| Compound | Space group | Case | Functional | Result |
|---|---|---|---|---|
| FeAl3Si2 | Pbcn | - | r2SCAN | average on-site force constant of Fe 247 N/m; average on-site force constant of Al 138 N/m; average on-site force constant of Si 134 N/m |
| NaS2 | I-42d | at 300 K | r2SCAN | a-axis lattice thermal conductivity of a single 100 nm grain 0.63 W/m·K; lattice contribution to the thermal conductivity along b within one grain of size 100 nm 0.63 W/m·K; intragranular κ_lat along the c axis (grain size 100 nm) 0.49 W/m·K |